When tetragonal CaNiGa in P4/nmm, tetragonal is calculated with r²SCAN, the elastic shear modulus is 28.5 GPa, the Young's modulus (Y) is 72.5 GPa, the Poisson's ratio ν is 0.27, the density ρ is 4.70 g cm⁻³, the bulk modulus is 52.4 GPa and the elastic anisotropy index Aᵁ is 0.45.
We ran r²SCAN on orthorhombic La2Zn3Ge in Pmm2, orthorhombic and found that its elastic shear modulus is 32.1 GPa, its Young's modulus (Y) is 83.0 GPa, its Poisson's ratio ν is 0.29, its density ρ is 6.45 g cm⁻³, its bulk modulus is 65.0 GPa and its elastic anisotropy index Aᵁ is 0.76.